DFT results

crystal	case	method	remark	result
silicon diffusion along the coincidence-site-lattice interface between rhodium (111) and titanium-terminated TiN(111)	matched at 16:13 surface cells, rotated by 13.9°, TiN strained by -0.4% and -0.4%	RPBE	the same calculation in r2SCAN missed its lab check; an idealized interface	[-101] diffusion activation energy, migration plus any defect formation 2.34 eV; [1-21] diffusion activation energy, migration plus any defect formation 2.34 eV; minimum activation energy over directions, referenced to bulk diffusion -0.28 eV; activation energy of the triple product sδD_gb minus that of bulk diffusion (easiest direction) -0.27 eV
Ga diffusion in bulk hcp Ru	-	r2SCAN	this method missed its lab check	activation energy for diffusion (including any defect formation energy) 4.66 eV